Simulation summary

Within transition-state theory on rev-vdW-DF2//r2SCAN+rVV10, bis(cyclopentadienyl)dihydridomolybdenum adsorbed on a full inhibitor layer of acetylacetone (enol) (bound by Hacac + OH* → C5H7O2* + H2O; 3.6 per nm²) on amorphous Al₂O₃ with 7.2 OH/nm² (1.11 nm² surface unit cell, gas-phase pressure of 10 Pa) (remark: not checked against measurements; one patch of a glass that a learned potential made; the slab has a lower form; with estimated vibrations) is found to have a log10(equilibrium coverage) of the molecularly adsorbed species at 250 °C, as a fraction of sites and with reactions neglected of -8.5. Within transition-state theory on r2SCAN+rVV10, aniline adsorbed on TiN(111), with a full layer of NH in the places of the next N (0.93 nm² cell, gas at 10 Pa) (remark: not checked against measurements) is found to have a log10(equilibrium coverage) of the molecularly adsorbed species at 250 °C, as a fraction of sites and with reactions neglected of -7.3. 1,2-ethanedithiol adsorbed on amorphous SiO2 with 4.1 OH per nm² (1.45 nm² cell, gas at 10 Pa) was studied in transition-state theory on optB88-vdW//r2SCAN+rVV10 (remark: not checked against measurements; one patch of a glass that a learned potential made; the slab has a lower form), where its log10(equilibrium coverage) of the molecularly adsorbed species at 250 °C, as a fraction of sites and with reactions neglected equals -2.8. NH3 adsorbed on a full inhibitor layer of acetylacetone (enol) (bound by Hacac → C5H7O2* + ½ H2; 2.5 per nm²) on bare Ru(0001) slab (1.57 nm² surface unit cell, gas-phase pressure of 10 Pa) was studied in transition-state theory on optB88-vdW//r2SCAN+rVV10 (remark: r2SCAN+rVV10 missed its lab check on layers' densities and losses), where its log10(equilibrium coverage) of the molecularly adsorbed species at 250 °C, as a fraction of sites and with reactions neglected equals -7.6. Iodoethane adsorbed on amorphous HfO₂ with 6.7 OH/nm² (1.19 nm² surface unit cell, gas-phase pressure of 10 Pa) was studied in transition-state theory on ωB97M-V//r2SCAN+rVV10 (remark: not checked against measurements; one patch of a glass that a learned potential made), where its log10(equilibrium coverage) of the molecularly adsorbed species at 250 °C, as a fraction of sites and with reactions neglected equals -4.1. Dichlorobis(cyclopentadienyl)hafnium adsorbed on a full inhibitor layer of acetic acid (bound by AcOH → C2H3O2* + ½ H2; 6.7 per nm²), less one molecule per cell, on bare Cu(111) slab (1.48 nm² surface unit cell, gas-phase pressure of 10 Pa) was studied in transition-state theory on r2SCAN+rVV10 (remark: not checked against measurements; the inhibitors move aside, over an unknown barrier; with estimated vibrations), where its log10(equilibrium coverage) of the molecularly adsorbed species at 250 °C, as a fraction of sites and with reactions neglected equals -8.1. Ethanol adsorbed on β-Si3N4(0001) with 6.0 OH and 6.0 NH per nm² (1.50 nm² cell, gas at 10 Pa) was studied in transition-state theory on optB88-vdW//r2SCAN+rVV10 (remark: not checked against measurements; the slab has a lower form), where its log10(equilibrium coverage) of the molecularly adsorbed species at 250 °C, as a fraction of sites and with reactions neglected equals -5.2. Bis(ethylcyclopentadienyl)ruthenium adsorbed on a full inhibitor layer of ethanol (bound by EtOH + OH* → C2H5O* + H2O; 4.1 per nm²) on amorphous TiO₂ with 4.1 OH/nm² (1.46 nm² surface unit cell, gas-phase pressure of 10 Pa) was studied in transition-state theory on HSE06-D3(BJ)//r2SCAN+rVV10 (remark: not checked against measurements; one patch of a glass that a learned potential made; with estimated vibrations), where its log10(equilibrium coverage) of the molecularly adsorbed species at 250 °C, as a fraction of sites and with reactions neglected equals -6.9. Tricarbonyl(cycloheptatriene)molybdenum adsorbed on a full inhibitor layer of pyridine (bound by pyridine → C5H4N* + ½ H2; 4.6 per nm²), less one molecule per cell, on bare Mo(110) slab (1.54 nm² surface unit cell, gas-phase pressure of 10 Pa) was studied in transition-state theory on optB88-vdW//r2SCAN+rVV10 (remark: not checked against measurements; with estimated vibrations), where its log10(equilibrium coverage) of the molecularly adsorbed species at 250 °C, as a fraction of sites and with reactions neglected equals -6.1. MoCl5 adsorbed on a full inhibitor layer of methanethiol (bound by MeSH → CH3S* + ½ H2; 8.1 per nm²), less one molecule per cell, on bare W(110) (1.48 nm² cell, gas at 10 Pa) was studied in transition-state theory on rev-vdW-DF2//r2SCAN+rVV10 (remark: not checked against measurements; each molecule is taken to wait as the bound ion; the adsorbed precursor is ionized, so this holds only at about one per cell; the reference layer relaxed to a lower form; with estimated vibrations), where its log10(equilibrium coverage) of the molecularly adsorbed species at 400 °C, as a fraction of sites and with reactions neglected equals 0.0. Tricarbonyl(trimethylenemethane)ruthenium adsorbed on a full inhibitor layer of butanethiol (bound by BuSH + OH* → C4H9S* + H2O; 5.6 per nm²), less one molecule per cell, on Cu₂O(100) with 5.6 bridging OH per 100 Å² (model for the native oxide on copper) (1.43 nm² surface unit cell, gas-phase pressure of 10 Pa) was studied in transition-state theory on rev-vdW-DF2//r2SCAN+rVV10 (remark: not checked against measurements; with estimated vibrations), where its log10(equilibrium coverage) of the molecularly adsorbed species at 250 °C, as a fraction of sites and with reactions neglected equals -9.9. H2 adsorbed on AlN(0001), with NH2 on three in four of the top Al atoms and NH3 on the rest, carrying the product of Mo(CO)6 → Mo(CO)5* + CO (1.00 nm² surface unit cell, gas-phase pressure of 10 Pa) was studied in transition-state theory on r2SCAN+rVV10 (remark: not checked against measurements; the polar slab has an unscreened field), where its log10(equilibrium coverage) of the molecularly adsorbed species at 250 °C, as a fraction of sites and with reactions neglected equals -6.8. H2 adsorbed on Mo(CO)₅* on a-Ta₂O₅ (4.7 OH/nm², formed via Mo(CO)₆ → Mo(CO)₅* + CO) (1.27 nm² surface unit cell, gas-phase pressure of 10 Pa) was studied in transition-state theory on optB88-vdW//r2SCAN+rVV10 (remark: not checked against measurements; one patch of a glass that a learned potential made; the slab has a lower form), where its log10(equilibrium coverage) of the molecularly adsorbed species at 250 °C, as a fraction of sites and with reactions neglected equals -6.8. Within transition-state theory on optB88-vdW//r2SCAN+rVV10, HfCl4 adsorbed on a full inhibitor layer of (dimethylamino)trimethylsilane (bound by SiMe3(NMe2) + H* → SiC3H9* + C2H7N; 3.0 per nm²), less one molecule per cell, on hydroxylated m-ZrO₂(1̄11) with 4.5 × 10¹⁴ bridging OH/cm² (1.33 nm² surface unit cell, gas-phase pressure of 10 Pa) (remark: not checked against measurements; with estimated vibrations) is found to have a log10(equilibrium coverage) of the molecularly adsorbed species at 250 °C, as a fraction of sites and with reactions neglected of 0.0.